Computed values

formula	space group	system	theory	remark	result
Ni2Al3	P-3m1	nitrogen diffusing interstitially, 1 bar N2 atmosphere, fastest transport direction, lying in the (001) plane, ideal dilute solution assumed, compound formation excluded	RPBE + harmonic transition-state theory on rescaled r²SCAN geometries and vibrations	not checked against measurements; the lowest interstitial has a host atom off its site, which may take a high barrier to reach; in the undisturbed crystal it would dissolve less, bind to vacancies more strongly and perhaps move faster; the barrier within one plane is at rougher settings; one hop wasn't confirmed by a DFT saddle, so a barrier may be higher; reaching this path from the most stable site may cost more	log10 permeability in atoms/(m·s) at 100 °C -4.8; log10 permeability in atoms/(m·s) at 400 °C 5.1; log10 permeability in atoms/(m·s) at 800 °C 9.7
monoclinic HfO2	P21/c	Al on Hf's site next to S on O's site, charge -1, on the O site with 4 Hf at 2.14 to 2.25 Å, atom: Al with 4 O at 1.80 to 1.99 Å and 1 S at 2.24 Å, part of the defect	PBEsol ΔSCF on r²SCAN geometries	such values missed their lab check, which had only other elements	Al 2p core-level binding energy shift relative to substitutional Al on the Hf site in charge state -1 -0.70 eV
NH2/NH-terminated β-Si3N4(0001) (6.0 and 6.0 nm⁻², respectively)	-	reaction N-H* + SiHMe(OEt)2 → N-SiHMe(OEt)* + EtOH (first ligand exchange), cell area 1.50 nm²	transition-state theory on rev-vdW-DF2//r²SCAN+rVV10	r2SCAN+rVV10 missed its lab check on barriers; a higher saddle may lie on the way	log10(k/s⁻¹) from the adsorbed state at 100 °C -4.2; log10(k/s⁻¹) from the adsorbed state at 200 °C -0.8; log10(k/s⁻¹) from the adsorbed state at 300 °C 1.3; log10(k/s⁻¹) from the adsorbed state at 400 °C 2.9
LiF(100) slab	-	reaction Li* + F* + DME(g) → Li vacancy + LiF(DME)(g) (DME = 1,2-dimethoxyethane) at a top Li atom (originally bonded to 5 F), 1.18 nm² supercell	RPBE//r²SCAN+rVV10	not checked against measurements	overall reaction energy, normalised to the number of atoms removed 2.40 eV
amorphous multicomponent oxide with In, Ga and Zn cations in a mole ratio of 1:3:2	-	O atom (bonded to 2 Ga and 1 Zn; 3.81 Å from the defect) (the lower in coupling of 2 such) at an O vacancy with one H 3.8 Å away (charge -1; as H on metal; the missing O was bonded to 3 Ga; the metals nearest to the vacant site are Ga at 1.4 Å, In at 2.1 Å, Zn at 2.4 Å, Ga at 3.3 Å and Ga at 3.4 Å)	DFT (r2SCAN)	such values missed their lab check; a learned potential made the glass; metals trap two of the electrons, and in HSE06 such forms are almost never as stable as charge +1	C_Q(¹⁷O) -6.20 MHz; asymmetry parameter η of the electric field gradient tensor 0.69
zirconium diboride	P6/mmm	dissolved Mn, chemical-potential range limited by precipitation of the pure elements or by vacancies forming spontaneously, without other compounds as competing phases	PBEsol on r²SCAN geometries	the same calculation in r2SCAN missed its lab check; may not be converged with the cell's size; this route is in doubt	equilibrium activation energy for diffusion by the Zr vacancy mechanism, relative to its most stable site (Zr-rich limit) 11.11 eV; B-rich equilibrium activation enthalpy of diffusion via V_Zr, with its most stable site as the zero of energy 7.49 eV
bixbyite In2O3	Ia-3	Pd on In's site, on the In site with 6 O neighbours at a mean 2.18 Å, net spin 0 μB at charge +1 and 1 μB at charge 0	DD-r²SCAN	the host also self-traps holes; such values missed their lab check	photoluminescence linewidth at 0 K for recombination of a valence-band hole with the defect in charge state 0 0.54 eV
product complex for the gas-phase ligand-exchange reaction Rh(CH3)Cl2 + Al(CH3)3 → Rh(CH3)2Cl + Al(CH3)2Cl	-	triplet state	PW6B95-D3(BJ)//ωB97X-D3(BJ)	not checked against measurements	H_rel (298 K, separated reactants as zero) -194.9 kJ/mol